DFT results

| crystal | system | theory | remark | result |
|---|---|---|---|---|
| Ni(tmeda) adsorbed on Al-terminated Ni2Al3(10-11) | tmeda: tetramethylethylenediamine | rev-vdW-DF2 | this method missed its lab check | ΔEf [Ni(s), CH4(g), NH3(g), H2(g) reference] 3.85 eV |
| interstitial O near the interface of Al2O3 on Si(001) | 5.2 Å into the amorphous Al2O3 from interface 2, the lower (001) face of Si against Al2O3, bonded to 2 Al + 1 O at charge 0, bonded to 3 Al at charge -2, Fermi level at the VBM of Si, against O2 molecules | HISS | one site in one model; its depth differs with its charge; not checked against measurements | formation energy, charge state -2 -1.18 eV |